[PBEsol] Ga₂Al₃P₂As₃ [R3m, rhombohedral], (11-20) surface, 7.9-Å-thick slab: ionization potential = 5.35 eV